First-principles data

Within r2SCAN+rVV10, V₂CoK₂RbO₈ [C2/m, monoclinic] is found to have a formation energy per atom of -2.30 eV atom⁻¹.

SiC₂N₂O₆F₆ [P3̄m1, trigonal] was studied in r2SCAN+rVV10, where its formation energy per atom equals -1.66 eV atom⁻¹.

Ti₃N₂Se [P6₃/mmc, hexagonal] was studied in DFT-r2SCAN, where its formation energy per atom equals -1.60 eV atom⁻¹.

TlGe₂BO₆ [I4₁/a, tetragonal] was studied in DFT-r2SCAN, where its formation energy per atom equals -1.86 eV atom⁻¹.